When triclinic ordered BaAs1.25P1.75 (P1) is calculated with PET-MAD-S 1.6 (machine-learned potential), the polycrystalline transverse sound velocity is 2.054 km s⁻¹ and the ΘD (elastic) is 227.4 K.
We ran GGA-PBEsol on Be2Zn2SeS3 (C2) and found that its polycrystalline transverse sound velocity is 3.414 km s⁻¹ and its ΘD (elastic) is 438.4 K.
When Mg2Zn2STe2Se (Pm) is calculated with GGA-PBEsol, the polycrystalline transverse sound velocity is 2.067 km s⁻¹ and the ΘD (elastic) is 232.0 K.
When Ag2ZnGeSe3S (Cm) is calculated with PET-OMAD-S (machine-learned potential), the polycrystalline transverse sound velocity is 1.815 km s⁻¹ and the ΘD (elastic) is 212.9 K.
When orthorhombic Y2InGaN4 (Amm2) is calculated with GGA-PBEsol, the polycrystalline transverse sound velocity is 2.464 km s⁻¹ and the ΘD (elastic) is 331.8 K.
When tetragonal Sc2Pt2BiSb (P-4m2) is calculated with r²SCAN, the polycrystalline transverse sound velocity is 2.293 km s⁻¹ and the ΘD (elastic) is 271.8 K.
When orthorhombic ReCrB2 (Amm2) is calculated with GGA-PBEsol, the polycrystalline transverse sound velocity is 4.035 km s⁻¹ and the ΘD (elastic) is 641.4 K.
We ran HSE06 on monoclinic SrCaAl4O8 (Pm) and found that its polycrystalline transverse sound velocity is 4.775 km s⁻¹ and its ΘD (elastic) is 717.2 K.
We ran GGA-PBEsol on orthorhombic ScRhPtAu (Pmmm) and found that its polycrystalline transverse sound velocity is 2.515 km s⁻¹ and its ΘD (elastic) is 334.7 K.
When orthorhombic Pb2Ga2O5 (Ima2) is calculated with GGA-PBEsol, the polycrystalline transverse sound velocity is 2.205 km s⁻¹ and the ΘD (elastic) is 309.2 K.
We ran rev-vdW-DF2 on orthorhombic InAl3AsSb3 (Amm2) and found that its polycrystalline transverse sound velocity is 2.507 km s⁻¹ and its ΘD (elastic) is 267.4 K.
We ran SevenNet-0 (machine-learned potential) on tetragonal BaSr2SnO (P4/mmm) and found that its polycrystalline transverse sound velocity is 2.022 km s⁻¹ and its ΘD (elastic) is 216.7 K.
We ran PET-OMAD-S (machine-learned potential) on monoclinic SrCaNBr (P2/m) and found that its polycrystalline transverse sound velocity is 2.818 km s⁻¹ and its ΘD (elastic) is 332.0 K.
When monoclinic Ba2SrPbPt2O6 (Cm) is calculated with MACE-MPA-0 (machine-learned potential), the polycrystalline transverse sound velocity is 2.066 km s⁻¹ and the ΘD (elastic) is 266.5 K.
When tetragonal BeCuAgSiS4 (I-4) is calculated with MACE-MPA-0 (machine-learned potential), the polycrystalline transverse sound velocity is 2.624 km s⁻¹ and the ΘD (elastic) is 333.1 K.
When triclinic MgZn5S2Se2Te2 (P1) is calculated with PET-MAD-S 1.6 (machine-learned potential), the polycrystalline transverse sound velocity is 2.343 km s⁻¹ and the ΘD (elastic) is 270.1 K.
When orthorhombic Rb3Ag2I5 (Immm) is calculated with GGA-PBEsol, the polycrystalline transverse sound velocity is 1.172 km s⁻¹ and the ΘD (elastic) is 116.3 K.
We ran PET-OMat-S (machine-learned potential) on tetragonal PdPt5Cu2 (I4/mmm) and found that its polycrystalline transverse sound velocity is 1.885 km s⁻¹ and its ΘD (elastic) is 258.4 K.
When triclinic Cs3RbTlBr5 (P1) is calculated with r²SCAN, the polycrystalline transverse sound velocity is 1.173 km s⁻¹ and the ΘD (elastic) is 109.7 K.
We ran GGA-PBEsol on orthorhombic Ba2Mg3CdSb4 (C222) and found that its polycrystalline transverse sound velocity is 1.828 km s⁻¹ and its ΘD (elastic) is 196.3 K.
When tetragonal Sc6Co3NiZn2 (I4mm) is calculated with r²SCAN (remark: doubtful), the polycrystalline transverse sound velocity is 3.202 km s⁻¹ and the ΘD (elastic) is 414.9 K.
When SrCaNCl (P-6m2) is calculated with GGA-PBEsol, the polycrystalline transverse sound velocity is 3.092 km s⁻¹ and the ΘD (elastic) is 374.2 K.
We ran GGA-PBEsol on hexagonal BaO (P63/m) and found that its polycrystalline transverse sound velocity is 1.337 km s⁻¹ and its ΘD (elastic) is 143.7 K. In the lab, BaO (rock salt, Fm-3m) shows a transverse speed of sound of 2.473 km/s (280 K, adiabatic, Hill average of single-crystal constants, ultrasonic pulse) and a Debye temperature of 370 K (calorimetric, from very high temperature heat capacity).
When monoclinic Fr2Na3Br4Cl (C2/m) is calculated with GGA-PBEsol, the polycrystalline transverse sound velocity is 1.340 km s⁻¹ and the ΘD (elastic) is 137.6 K.